DFT results

PBE predicts that the epsilon-titanium monoxide (10-10) surface (film thickness 11.4 Å) has a workfunction of 3.08 eV. Experimentally, TiO (phase not stated) has a work function of 4.7 eV (photoemission spectroscopy).

PBE+D3(BJ) predicts that a 2D form of Bi5SbTe9 (space group Cm, no. 8) (2-layer) has a conduction band minimum below the vacuum level of 4.38 eV.

HSE06 predicts that BaSr2Ti3O9 (space group P-3m1, no. 164) has a computed maximum gap around the Fermi energy of 3.233 eV and a computed ε(lowest unoccupied) − ε(highest occupied) of 3.233 eV.

LDA predicts that HfZr3CN3 (space group R3m, no. 160) has a density of electronic states g(E) within roughly 0.4 eV on either side of the Fermi level of 0.300 states/eV per atom.

PBE+D3(BJ) gives an As-on-Se substitution (site 5 of 5) in Nb4S3Se5 (space group P3m1, no. 156) (site fraction 1/15) a cell parameter a of 3.381 Å, a lattice parameter c of 23.54 Å, an average distance from the dopant site to its 3 nearest neighbors of 2.610 Å and an atomic volume change ΔΩ/Ω_0 of -0.942 %.

LDA gives a neutral Mo vacancy (site 2 of 4) in Mo4SSe7 (space group P3m1, no. 156) (supercell of 36 atoms) a computed ε(lowest unoccupied) − ε(highest occupied) of 0.000 eV.

PBEsol+D3(BJ) gives a La-on-Ba substitution in cotunnite-type barium hydride (site fraction 1/8) (remark: doubtful: it includes the strain energy of another functional's geometry) a substitution energy E_sub of 0.50 eV.

PET-OMat-S (machine-learned potential) gives the α-quartz-type beryllium fluoride (0001) surface (film thickness 7.0 Å) a γ_surf of 0.84 J/m2.

PBE gives the (100) surface of ScNbSi2 (space group Pmn21) (3.7 Å film) a valence band maximum below the vacuum level of 4.08 eV.

HSE03 predicts that a 2D form of HfSeS has a conduction band minimum below the vacuum level of 5.02 eV.

PBE+D3(BJ) predicts that a 2D form of SnZnSe2 (space group R3m, no. 160) (3-layer) has an energy of cleavage of 0.45 J/m2.

RPBE predicts that the BaZrO2 (11-20) surface (space group R3m, no. 160) (film thickness 3.7 Å) has a density of electronic states g(E) within roughly 0.2 eV on either side of the Fermi level of 0.668 states/eV per atom.

PET-OMat-S (machine-learned potential) predicts that PtNiAl2 (space group P21) has a Hill shear modulus of 77.55 GPa, a Hill Young's modulus E_H of 201.1 GPa, an isotropic Poisson ratio (VRH) of 0.297, a longitudinal sound velocity v_l (polycrystalline) of 5.359 km s⁻¹, a polycrystalline transverse sound velocity of 2.881 km s⁻¹ and a Debye characteristic temperature from elastic data of 400.5 K.

revPBE gives AlGa3P4 (space group P-43m, no. 215) (remark: doubtful: it includes the strain energy of another functional's geometry) an E_mix (ref. AlP and GaP, both F-43m) of 2.207 meV/atom.

HSE06@PBE predicts that Zn6WTeN8 (space group Pm, no. 6) has a computed energy gap of 2.52 eV.

PBEsol gives the Hf2VCN2 (010) surface (space group Imm2, no. 44) (film thickness 6.6 Å) a mean nearest-neighbor separation of 2.120 Å, a film thickness measured between the outermost atomic centers of 4.571 Å and a separation of the closest pair of atoms of 1.939 Å.